Computed values

Formula & Symmetry & Case & Method & Remark & Result \\
\hline
TiSi3O8 & Immm & - & rigid-ion Morse (force field) & - & shear modulus (Hill average) 130.8 GPa; Young's modulus (Hill average) 339.2 GPa; energy of mixing from TiO2 and SiO2 in the P42/mnm structure 42.79 meV/atom; Poisson's ratio (Hill average) 0.297; longitudinal speed of sound in a polycrystal 10.56 km/s; transverse speed of sound in a polycrystal 5.678 km/s \\
PbSn$_{5}$Te$_{6}$ & C2/m, no. 12 & (010) slab, 20.1 Å thick layer & LDA & doubtful: it includes the strain energy of another functional's geometry & surface energy 0.45 J/m2 \\